First-principles data

The neutral Te vacancy ($\mathrm{V_{Te}}$) (site 3 of 3) in Sc$_{5}$AsTe$_{5}$ (C2/m) (33-atom cell, from the pure elements) was studied in MS-PBEl (remark: doubtful: it includes the strain energy of another functional's geometry), where its formation energy equals 3.40 eV. Sn replacing Cu ($\mathrm{Sn_{Cu}}$) in Al$_{2}$CuO$_{4}$ (I4$_{1}$/amd) (1 in 4) was studied in WC, where its DOS within ~0.4 eV of E$_{F}$ equals 0.404 states/eV per atom, its spin polarisation of the electronic states near the Fermi level equals -44.65 %, its total spin magnetic moment of the cell equals 0.972 μ_B and its maximum site-projected spin moment equals 0.277 μ_B. Within PBEsol+DMFT, the (010) surface of Co$_{2}$NbScSb$_{2}$ (Pmn2$_{1}$) (8.4 Å film) is found to have a max. long-lived d moment (PM state) of 0.125 μ_B and an instantaneous d-shell moment (maximum over sites) of 1.752 μ_B. Within HSE, the (101) surface of Rh$_{3}$V$_{2}$Mg (P4/mmm) (10.9 Å film) is found to have an electron work function of 4.09 eV. Within GW (G0W0@r2SCAN), Rh2O3(II)-type Ga$_{2}$O$_{3}$ is found to have a calculated bandgap of 4.58 eV. Experiment gives Ga2O3 (C2/m) a band gap of 4.9 eV (direct). CoIrGe$_{2}$Si$_{2}$ (C2/m) was studied in r²SCAN, where its V/N equals 14.8 A^3/atom. The (100) surface of Co$_{2}$CaAs$_{2}$ (P4/nmm) (4.0 Å film) was studied in optPBE-vdW, where its electron work function equals 3.93 eV. The (110) surface of Cu$_{2}$Au (I4/mmm) (8.6 Å film) was studied in r2SCAN+SOC (remark: doubtful: it includes the strain energy of another functional's geometry), where its surface energy σ equals 1.24 J/m^2. The (110) surface of Sc2IrCo (Fm-3m) (6.7 Å film) was studied in r²SCAN, where its mean nearest-neighbour (NN) spacing equals 2.704 Å, its slab thickness between the outermost nuclei equals 4.566 Å and its separation of the closest pair of atoms equals 2.645 Å. Fe replacing In ($\mathrm{Fe_{In}}$) (6-fold site) in In$_{3}$Pt$_{2}$ (P$\bar{3}$m1) (11.1% Fe) was studied in r²SCAN, where its length of lattice vector a equals 4.514 Å, its c equals 5.565 Å, its average nearest-neighbor distance at the 6-coordinate dopant site equals 2.680 Å and its ΔV/V (per-atom volumes) equals -2.361 %. Within r²SCAN, a neutral Ba vacancy in BaScAsO5 (C2/c) (32-atom cell) is found to have a total spin magnetic moment of the cell of 2 μ_B and a maximum site-projected spin moment of 0.732 μ_B. Within r²SCAN, CrV2WN4 (P-6m2) is found to have a length of lattice vector a of 2.769 Å and a c of 10.65 Å. The neutral Si vacancy ($\mathrm{V_{Si}}$) (site 2 of 2) in ZrSi$_{3}$O$_{8}$ (Cmmm) (24-atom cell) was studied in HSE (remark: doubtful: a hybrid seldom loses a moment, so this one has probably kept a false state from its start), where its calculated largest gap near E$_{F}$ equals 4.026 eV, its calculated gap between the highest occupied and lowest unoccupied levels equals 0.674 eV, its total spin magnetic moment of the cell equals 0.000 μ_B and its maximum site-projected spin moment equals 0.726 μ_B. Al$_{6}$RuFe (Pmn2$_{1}$) was studied in SevenNet-0 (machine-learned potential), where its formation energy equals -0.44 eV/atom. Within GGA-PBEsol, W replacing Ni ($\mathrm{W_{Ni}}$) in Cr3Si-type NiV$_{3}$ (1 in 8) is found to have a DOS within ~0.4 eV of E$_{F}$ of 1.215 states/eV per atom. The (100) surface of Ru$_{2}$V$_{5}$ (C2/m) (9.3 Å film) was studied in PET-MAD-S 1.6 (machine-learned potential), where its surface energy σ equals 3.31 J/m^2. The (110) surface of Hf2VZn (P4/mmm) (16.2 Å film) was studied in r²SCAN (remark: doubtful), where its electron work function equals 4.10 eV. Rh3Ag4 (I4/mmm) was studied in GGA-PBEsol, where its calculated bandgap equals 0.00 eV. Within r²SCAN, the (001) surface of PdLa$_{2}$As (Cmcm) (4.4 Å film) is found to have an electron work function of 2.77 eV. Pb replacing Sn ($\mathrm{Pb_{Sn}}$) in SnMg$_{3}$Se$_{4}$ (I$\bar{4}$2m) (1 in 5) was studied in HSE, where its calculated largest gap near E$_{F}$ equals 1.786 eV and its calculated gap between the highest occupied and lowest unoccupied levels equals 1.786 eV. The (100) surface of Ag$_{8}$Pd (I4/mmm) (8.6 Å film) was studied in GGA-PBEsol, where its electron work function equals 4.30 eV. The (100) surface of Bi$_{2}$SnBa$_{2}$ (P4/mbm) (16.8 Å film) was studied in HSE, where its DOS within ~0.2 eV of E$_{F}$ equals 0.304 states/eV per atom. Within GGA-PBEsol, InZnMg$_{3}$Ca$_{2}$ (P$\bar{1}$) is found to have a formation energy of -0.21 eV/atom. Within SevenNet-0 (machine-learned potential), Y replacing Ru ($\mathrm{Y_{Ru}}$) in B2 RuTi (1 in 16) is found to have a substitutional energy of 2.78 eV.